Simulation summary

With PET-OMat-S (machine-learned potential), we obtain for PtIn4 (P4/nbm) a bulk modulus of 53 GPa.
Calculations on ordered Sc0.25Al0.75N (P-43m) with DFT (PBEsol) yield a bulk modulus of 183 GPa.
Calculations on Ti3Nb2Ru5 (P4/mmm) with DFT (PBEsol) yield a bulk modulus of 244 GPa.
Calculations on Cu2CdSnSeTe3 (Cm) with MACE-MPA-0 (machine-learned potential) yield a bulk modulus of 43 GPa.
Calculations on Ba2TiSe4 (I4/mmm) with PET-OMat-S (machine-learned potential) yield a bulk modulus of 46 GPa.
With PET-MAD-S 1.6 (machine-learned potential), we obtain for ordered CaGa2Sn0.75Ge0.25 (I4/mmm) a bulk modulus of 43 GPa.
Calculations on Y5Pd4Ga (P4/mmm) with PET-OMat-S (machine-learned potential) yield a bulk modulus of 82 GPa.
With DFT (PBEsol), we obtain for HfNbCN (P3m1) a bulk modulus of 291 GPa.
With PET-MAD-S 1.6 (machine-learned potential), we obtain for CoPbO6At (P312) a bulk modulus of 86 GPa.
With PET-OMat-S (machine-learned potential), we obtain for ordered BeHg0.5Zn0.5Se2 (Cm) a bulk modulus of 57 GPa.
Calculations on ordered Cd0.8Zn0.2Te (Cm) with PET-MAD-S 1.6 (machine-learned potential) yield a bulk modulus of 39 GPa.
With HSE12, we obtain for TiTaNi2Si4 (Pmm2) a bulk modulus of 171 GPa.
With r2SCAN+rVV10, we obtain for CdAt2 (C2/m) a bulk modulus of 19 GPa.
Calculations on TiPtCu2 (P21/m) with EAM (force field) yield a bulk modulus of 139 GPa.
With MACE-MPA-0 (machine-learned potential), we obtain for RbSn2Cl5 (I4/mcm) a bulk modulus of 9 GPa.
Calculations on Co6BSnPb (F-43m) with DFT (PBEsol) yield a bulk modulus of 196 GPa.